First-principles data

We ran transition-state theory on optB88-vdW//r2SCAN+rVV10 on WF6 adsorbed on a full inhibitor layer of bis(dimethylamino)dimethylsilane (bound by SiMe2(NMe2)2 + H* → SiC4H12N* + C2H7N; 2.1 per nm²) on amorphous SiO$_{2}$ surface with an OH density of 4.1 nm⁻² (cell footprint 1.45 nm²) (remark: not checked against measurements; one patch of a glass that a learned potential made; the slab has a lower form; with estimated vibrations) and found that its lg(k$_{des}$/s⁻¹), molecular desorption, T = 250 °C is 11.3, its lg(k$_{des}$/s⁻¹), molecular desorption, T = 400 °C is 12.3 and its lg(k$_{des}$/s⁻¹), molecular desorption, T = 550 °C is 12.8.

When tetrakis(dimethylamido)hafnium adsorbed on a full inhibitor layer of butanethiol (bound by BuSH → C4H9S* + ½ H2; 5.7 per nm²), less one molecule per cell, on bare Ru(0001) (1.57 nm² cell) is calculated with transition-state theory on r2SCAN+rVV10 (remark: not checked against measurements; with estimated vibrations), the lg(k$_{des}$/s⁻¹), molecular desorption, T = 150 °C is 12.5.

When HfCl4 adsorbed on a full inhibitor layer of benzenethiol (bound by PhSH + NH2* → C6H5S* + NH3; 3.4 per nm²) on amorphous Si$_{3}$N$_{4}$ with 4.3×10¹⁴ cm⁻² NH$_{2}$ and 4.3×10¹⁴ cm⁻² NH (cell footprint 1.16 nm²) is calculated with transition-state theory on optB88-vdW//r2SCAN+rVV10 (remark: not checked against measurements; one patch of a glass that a learned potential made; the slab has a lower form; with estimated vibrations), the lg(k$_{des}$/s⁻¹), molecular desorption, T = 150 °C is 10.8, the lg(k$_{des}$/s⁻¹), molecular desorption, T = 250 °C is 11.9 and the lg(k$_{des}$/s⁻¹), molecular desorption, T = 350 °C is 12.6.

When bis(cyclopentadienyl)dimethylhafnium adsorbed on H/Si(100)-(2×1) at one H per dimer atom (cell footprint 1.18 nm²) is calculated with transition-state theory on ωB97M-V//r2SCAN+rVV10 (remark: not checked against measurements), the lg(k$_{des}$/s⁻¹), molecular desorption, T = 150 °C is 10.5, the lg(k$_{des}$/s⁻¹), molecular desorption, T = 250 °C is 11.9 and the lg(k$_{des}$/s⁻¹), molecular desorption, T = 350 °C is 12.8.

When trichloro(cyclopentadienyl)hafnium adsorbed on a full inhibitor layer of butanethiol (bound by BuSH → C4H9S* + ½ H2; 6.1 per nm²), less one molecule per cell, on clean (111) facet of Cu (cell footprint 1.48 nm²) is calculated with transition-state theory on r2SCAN+rVV10 (remark: not checked against measurements; with estimated vibrations), the lg(k$_{des}$/s⁻¹), molecular desorption, T = 150 °C is 12.2.

When tetrakis(dimethylamido)hafnium adsorbed on a full inhibitor layer of pyridine (bound by pyridine → C5H4N* + ½ H2; 4.5 per nm²) on clean TiN(100) surface (cell footprint 1.78 nm²) is calculated with transition-state theory on r2SCAN+rVV10 (remark: not checked against measurements; with estimated vibrations), the lg(k$_{des}$/s⁻¹), molecular desorption, T = 150 °C is 12.3.

We ran transition-state theory on r2SCAN+rVV10 on tetrakis(dimethylamido)hafnium adsorbed on a full inhibitor layer of (dimethylamino)trimethylsilane (bound by SiMe3(NMe2) → SiC5H14N* + ½ H2; 2.0 per nm²) on clean (110) facet of W (cell footprint 1.48 nm²) (remark: not checked against measurements; with estimated vibrations) and found that its lg(k$_{des}$/s⁻¹), molecular desorption, T = 150 °C is 12.2.